First-principles data

α-quartz SiO2(0001) with a geminal silanol density of 9.7 nm⁻², etch step (*O)SiF3 + FNO(g) → *ONO + SiF4(g) (FNO breaking the last Si-O back bond; once the site has reacted with 1 HF), supercell cross-section 1.44 nm² by HSE06-D3(BJ)//r2SCAN+rVV10 with a CCSD(T) cluster correction (remark: not checked against measurements; a better way to the gas may need less) → desorption energy E_des of the volatile product 0.41 eV